RuAsP [Pmn21] by r2SCAN with spin–orbit coupling (remark: The undoped crystal's own electrons and holes change the coefficient by 10 μV/K or more up to 10¹⁹ per cm³ at 600 K and up to 10²⁰ at 900 K, and the second set's often at heavier doping and lower temperature too. Those values hang on the gap, and on giving electrons and holes the same relaxation time. r2SCAN usually makes a gap too narrow. HSE06 gives these bands a gap of 0.95 eV) -> Seebeck coefficient S_a of the undoped material at 300 K -343 uV/K, Seebeck coefficient S_a of the undoped material at 600 K -174 uV/K, Seebeck coefficient S_a of the undoped material at 900 K -137 uV/K, thermopower S (undoped, b direction, 300 K) 444 uV/K, thermopower S (undoped, b direction, 600 K) 286 uV/K, thermopower S (undoped, b direction, 900 K) 225 uV/K
TlCu2O2 [Imma] by r2SCAN -> one-dimensional r.m.s. amplitude of vibration of thallium atoms at 0 K 0.042 angstrom, one-dimensional r.m.s. amplitude of vibration of copper atoms at 0 K 0.048 angstrom, one-dimensional r.m.s. amplitude of vibration of oxygen atoms at 0 K 0.059 angstrom
SrGa2Se2S2 [Cccm], electron transport by HSE06 with spin–orbit coupling -> peak τ-scaled power factor σS²/τ at 300 K 5.9 ×10¹⁰ W/(m K² s), peak τ-scaled power factor σS²/τ at 600 K 19 ×10¹⁰ W/(m K² s), peak τ-scaled power factor σS²/τ at 900 K 31 ×10¹⁰ W/(m K² s)
NiRhP [P4/nmm] by r2SCAN (remark: without LO-TO splitting) -> ω_max(Γ) 475 cm-1